compound  symmetry  system  theory  result
AlCo₂Ni  P4/mmm  under 3 GPa pressure  WC  DOS near EF (about ±0.2 eV) 1.181 states/eV per atom; average band velocity magnitude at EF 1.899 10⁵ m/s; spin polarization P close to the Fermi level -72.18 %; largest local spin magnetic moment μ_spin 1.358 μ_B
GaHf₂Ti  P4/mmm  -  DFT-PBEsol  DOS near EF (about ±0.2 eV) 0.802 states/eV per atom; polycrystalline shear modulus in the Voigt-Reuss-Hill approximation 65.90 GPa; E_VRH 167.1 GPa; stiffness matrix element C11 179.0 GPa; stiffness matrix element C12 86.64 GPa; stiffness matrix element C13 91.88 GPa
CuPZr₂  Amm2  -  DFT-PBEsol  DOS near EF (about ±0.2 eV) 0.612 states/eV per atom; average band velocity magnitude at EF 3.675 10⁵ m/s; polycrystalline shear modulus in the Voigt-Reuss-Hill approximation 90.65 GPa; E_VRH 228.2 GPa; directionally averaged bare plasma frequency 3.789 eV; direction-averaged resistivity scaling figure of merit (ρ0λ) 13.66 10⁻¹⁶ Ω m²
Sb₂Zn  I4₁22  at the lattice parameters of CdSb₂  TM  DOS near EF (about ±0.2 eV) 0.163 states/eV per atom
Ge₄SiSn₃  Amm2  -  N12  DOS near EF (about ±0.2 eV) 0.076 states/eV per atom
Co₃Si  P6₃/mmc  under biaxial strain of +2% in the (101̄0) plane  rSCAN  DOS near EF (about ±0.2 eV) 0.969 states/eV per atom
Ru₅Ta  P6̄2m  -  MS0  DOS near EF (about ±0.2 eV) 1.002 states/eV per atom
La₂MgNZn  P4/mmm  -  DFT-r2SCAN  DOS near EF (about ±0.2 eV) 0.677 states/eV per atom